Calculated properties

Formula	Case	Functional	Remark	Result
polar orthorhombic (Pca21) HfO2 with Ca on 3.12% of the cation sites and compensating vacancies on 1.56% of the O sites	(001) film with εxx = εyy = -1% in the film plane, one quasirandom Hf31CaO63 supercell, monodomain, index 1 for the long axis, index 3 for the polarization direction relative to fluorite	r2SCAN	not checked against measurements	piezoelectric coefficient e33 -0.87 C m⁻²; piezoelectric coefficient e31 -1.15 C m⁻²; piezoelectric coefficient e32 -1.39 C m⁻²; piezoelectric coefficient e15 -0.14 C m⁻²; piezoelectric coefficient e24 0.64 C m⁻²
Sn-alloyed polar Pca2₁ HfO2 with Sn on 25% of cation sites	zero stress, single Hf24Sn8O64 SQS, single domain, axis 1 ∥ long axis, axis 3 ∥ P (fluorite reference)	r2SCAN+rVV10	not checked against measurements	piezoelectric coefficient e33 -2.83 C m⁻²; piezoelectric coefficient e31 -4.53 C m⁻²; piezoelectric coefficient e32 -2.33 C m⁻²; piezoelectric coefficient e15 -0.72 C m⁻²; piezoelectric coefficient e24 0.19 C m⁻²
polar orthorhombic (Pca21) HfO2 with Sc on 6.25% of the cation sites and compensating vacancies on 1.56% of the O sites	zero stress, single Hf30Sc2O63 SQS, single domain, axis 1 ∥ long axis, axis 3 ∥ P (fluorite reference)	r2SCAN	not checked against measurements	piezoelectric coefficient e33 -1.13 C m⁻²; piezoelectric coefficient e31 -1.62 C m⁻²; piezoelectric coefficient e32 -1.35 C m⁻²; piezoelectric coefficient e15 -0.26 C m⁻²; piezoelectric coefficient e24 0.60 C m⁻²
Be-doped wurtzite ZnO with Be on 4.17% of cation sites	fully relaxed, single Zn46Be2O48 SQS, single domain	PBEsol	not checked against measurements	piezoelectric coefficient e33 1.22 C m⁻²; piezoelectric coefficient e31 -0.64 C m⁻²; piezoelectric coefficient e15 -0.49 C m⁻²; e31,eff of a substrate-clamped thin film -1.24 C m⁻²
Gd-doped wurtzite Al0.67Sc0.33N with Gd on 16.7% of cation sites	fully relaxed, single Al24Sc16Gd8N48 SQS, single domain	r2SCAN+rVV10	not checked against measurements	piezoelectric coefficient e33 2.69 C m⁻²; piezoelectric coefficient e31 -0.78 C m⁻²; piezoelectric coefficient e15 -0.28 C m⁻²; e31,eff of a substrate-clamped thin film -2.70 C m⁻²
polar orthorhombic (Pca21) HfO2 with Mg on 3.12% of the cation sites and compensating vacancies on 1.56% of the O sites	(001) film with εxx = εyy = +3% in the film plane, one quasirandom Hf31MgO63 supercell, monodomain, index 1 for the long axis, index 3 for the polarization direction relative to fluorite	PBEsol	not checked against measurements	piezoelectric coefficient e33 -2.35 C m⁻²; piezoelectric coefficient e31 -3.97 C m⁻²; piezoelectric coefficient e32 -2.21 C m⁻²; piezoelectric coefficient e15 -0.80 C m⁻²; piezoelectric coefficient e24 0.29 C m⁻²
Sc-substituted wurtzite AlN (25% of all cation sites) with substitution limited to every second c-plane cation layer	Al36Sc12N48 supercell, cell relaxed to zero stress, no domain walls	LDA	-	piezoelectric coefficient e33 2.07 C m⁻²; piezoelectric coefficient e31 -0.68 C m⁻²; piezoelectric coefficient e15 -0.33 C m⁻²; e31,eff of a substrate-clamped thin film -1.77 C m⁻²
Hf0.5Zr0.5O2 in the polar orthorhombic phase (space group Pca2_1, No. 29) with uncompensated V_O on 1.56% of O sites	(111) film with εxx = εyy = +2% in the film plane, one quasirandom Hf16Zr16O63 supercell, monodomain, index 1 for the long axis, index 3 for the polarization direction relative to fluorite	PBEsol	not checked against measurements	piezoelectric coefficient e33 -1.54 C m⁻²; piezoelectric coefficient e31 -2.20 C m⁻²; piezoelectric coefficient e32 -1.72 C m⁻²; piezoelectric coefficient e15 -0.36 C m⁻²; piezoelectric coefficient e24 0.74 C m⁻²
La-doped wurtzite Al0.67Sc0.33N with La on 2.08% of cation sites	fully relaxed, single Al31Sc16LaN48 SQS, single domain	r2SCAN	not checked against measurements	piezoelectric coefficient e33 2.47 C m⁻²; piezoelectric coefficient e31 -0.66 C m⁻²; piezoelectric coefficient e15 -0.30 C m⁻²; e31,eff of a substrate-clamped thin film -2.17 C m⁻²
Ge-alloyed polar Pca2₁ Hf0.5Zr0.5O2 with Ge on 6.25% of cation sites	(001) film with εxx = εyy = -3% in the film plane, one quasirandom Hf15Zr15Ge2O64 supercell, monodomain, index 1 for the long axis, index 3 for the polarization direction relative to fluorite	r2SCAN	not checked against measurements; functionals disagree widely	piezoelectric coefficient e33 -0.27 C m⁻²
Er-doped wurtzite AlN with Er on 25% of cation sites	fully relaxed, single Al36Er12N48 SQS, single domain	r2SCAN+rVV10	not checked against measurements	piezoelectric coefficient e33 1.93 C m⁻²; piezoelectric coefficient e31 -0.74 C m⁻²; piezoelectric coefficient e15 -0.37 C m⁻²; e31,eff of a substrate-clamped thin film -1.63 C m⁻²
B-doped wurtzite AlN with B on 16.7% of cation sites	(0001) monodomain film, in-plane biaxial strain +2%, a single quasi-random Al40B8N48 configuration	r2SCAN	not checked against measurements	piezoelectric coefficient e33 1.78 C m⁻²; piezoelectric coefficient e31 -0.26 C m⁻²; piezoelectric coefficient e15 0.46 C m⁻²; e31,eff of a substrate-clamped thin film -0.83 C m⁻²
wurtzite AlN with Mg on 8.33% of the cation sites and Ti on 8.33% of the cation sites	stress-free, one quasi-random Al40Mg4Ti4N48 cell, single domain	r2SCAN	not checked against measurements	piezoelectric coefficient e33 1.77 C m⁻²; piezoelectric coefficient e31 -0.57 C m⁻²; piezoelectric coefficient e15 -0.25 C m⁻²; e31,eff of a substrate-clamped thin film -1.22 C m⁻²
Ce-alloyed polar Pca2₁ HfO2 with Ce on 6.25% of cation sites	(001) film with εxx = εyy = -1% in the film plane, one quasirandom Hf30Ce2O64 supercell, monodomain, index 1 for the long axis, index 3 for the polarization direction relative to fluorite	r2SCAN+rVV10	not checked against measurements	piezoelectric coefficient e33 -1.20 C m⁻²; piezoelectric coefficient e31 -1.17 C m⁻²; piezoelectric coefficient e32 -1.44 C m⁻²; piezoelectric coefficient e15 -0.09 C m⁻²; piezoelectric coefficient e24 0.71 C m⁻²
Pca2₁ ZrO2 with In on 3.12% and Ta on 3.12% of the cation sites	zero stress, single Zr30InTaO64 SQS, single domain, axis 1 ∥ long axis, axis 3 ∥ P (fluorite reference)	LDA	not checked against measurements	piezoelectric coefficient e33 -1.77 C m⁻²; piezoelectric coefficient e31 -1.35 C m⁻²; piezoelectric coefficient e32 -1.70 C m⁻²; piezoelectric coefficient e15 -0.19 C m⁻²; piezoelectric coefficient e24 0.77 C m⁻²
polar orthorhombic (Pca21) Hf0.5Zr0.5O2	(111) film at -1% biaxial strain, one quasi-random Hf16Zr16O64 cell, single domain, axis 1 the long one and 3 along the polarization as counted from fluorite	PBEsol	not checked against measurements	piezoelectric coefficient e33 -1.60 C m⁻²; piezoelectric coefficient e31 -1.32 C m⁻²; piezoelectric coefficient e32 -1.60 C m⁻²; piezoelectric coefficient e15 -0.19 C m⁻²; piezoelectric coefficient e24 0.74 C m⁻²